Calculated properties

When MnFe2Ni (space group P-6m2) is calculated with DFT-PBEsol (remark: doubtful), the average volume per atom is 10.1 Å^3/atom.
We ran DFT-PBEsol on Pt-site Be (BePt) in L12 Pt3Sn (doped with 8.33% beryllium) and found that its near-Fermi-level density of states (DOS, window half-width ≈ 0.4 eV) is 0.358 states/eV per atom.
We ran r²SCAN+D3(BJ)-ATM on C substituting for N in Ti4ZnInN2 (space group P-6m2) (1 in 8) and found that its near-Fermi-level density of states (DOS, window half-width ≈ 0.4 eV) is 0.432 states/eV per atom.
When a neutral missing Ti atom (VTi) (site 1 of 2) in TiNbN2 (space group P2/m) (24-atom cell, chemical potentials of the pure elements) is calculated with vdW-DF-C09 (remark: doubtful: it includes the strain energy of another functional's geometry), the E_form is 3.06 eV.
We ran TM on a neutral C vacancy in V2CGe (space group R3m) (28-atom cell) and found that its near-Fermi-level density of states (DOS, window half-width ≈ 0.4 eV) is 0.622 states/eV per atom.
We ran PBEsol+DMFT on a neutral Te-on-Ti antisite defect (TeTi) in a sheet of GeTiTe3 (calculated in a cell of 30 atoms) and found that its largest lasting magnetic moment of any d shell in the paramagnetic regime is 0.772 Bohr magnetons and its largest instantaneous d-shell magnetic moment is 1.689 Bohr magnetons.
We ran DFT-HSE06 on a (110)-oriented surface of Y2PtAg (space group P4/mmm) (5.0 Å thin film) (remark: doubtful: it includes the strain energy of another functional's geometry) and found that its surface formation energy is 0.97 J/m^2.
When Al-site Pt (PtAl) (next to 2 Co and 6 Ru) in Ru2CoAl3 (space group Fmmm) (1 out of 12) is calculated with DFT (LDA) (remark: doubtful: it includes the strain energy of another functional's geometry), the ΔE_sub is 1.62 eV.
When a (110)-oriented surface of Zr2PdAl (space group P4/mmm) (4.2 Å thin film) is calculated with HSE12s, the WF is 3.76 eV.
When Ga-site In (InGa) in Ag2Ga2SSe3 (space group C2) (1 out of 8) is calculated with DFT-r2SCAN, the unit cell dimension a is 12.39 Å, the lattice parameter b is 6.033 Å, the lattice parameter c is 5.894 Å, the average of the 4 shortest interatomic distances from the doping site is 2.561 Å and the relative change in volume per atom is 1.450 %.
We ran DFT-PBEsol on Fe6MnCo2 (space group R-3) and found that its enthalpy of formation is 0.03 eV atom⁻¹.
When a neutral missing Ti atom (VTi) (site 2 of 2) in Ti2Se3 (space group P21/m) (calculated in a cell of 30 atoms) is calculated with DFT-HSE06, the near-Fermi-level density of states (DOS, window half-width ≈ 0.4 eV) is 0.337 states/eV per atom.
When a (110)-oriented surface of TaNbCrFe (space group P4mm) (4.3 Å thin film) is calculated with DFT-r2SCAN, the average nearest-neighbour interatomic distance is 2.515 Å, the film thickness t from the outermost nuclear positions is 2.340 Å and the shortest interatomic distance d_min is 2.476 Å.
We ran DFT-PBEsol on Ba2MgS2I2 (space group I4/mmm) and found that its orientationally averaged electronic relative permittivity εr,∞ is 4.972, its static refractive index n(0) averaged over directions is 2.230 and its extraordinary minus ordinary refractive index is 0.028.
We ran DFT-HSE06 on CuGa3As2Te2 (space group P-4m2) and found that its calculated bandgap energy is 0.90 eV.
We ran r²SCAN+rVV10 on a (0001)-oriented surface of Sr4Pt2Au (space group R-3m) (8.5 Å thin film) (remark: doubtful: it includes the strain energy of another functional's geometry) and found that its surface formation energy is 0.55 J/m^2.